Computed values

PET-OMAD-S (machine-learned potential) predicts that Y$_2$CuIn (#225) has a bulk modulus of 64 GPa. HISS predicts that Ta4Mo (R-3m) (+0.75% uniaxial strain along [11-20]) has a calculated band gap of 0.00 eV. LAK gives Hf$_2$NiGa$_3$ (#166) a volume of 16.3 Å³ per atom. OFR2 predicts that TiCr2 (Fd-3m) (-3% biaxial strain in the (001) plane) has a density of states within about 0.2 eV of the Fermi level of 0.530 states/eV per atom, an energy relative to the unstrained cell of 23.68 meV/atom and a mean in-plane stress, positive in tension of -9.873 GPa. DFT (PBEsol) gives Ca$_2$SbAu (#139) a highest zone-centre vibration of the computed cell of 201.6 cm⁻¹. SevenNet-l3i5 (machine-learned potential) predicts that NiPd$_3$Ag (#15) has a bulk modulus of 163 GPa. r2SCAN meta-GGA gives CsRb$_3$Tl$_2$In$_2$Te$_4$ (#6) a volume of 43.1 Å³ per atom. HSE06 hybrid DFT gives MgVGe (#129) a formation energy of -0.31 eV per atom.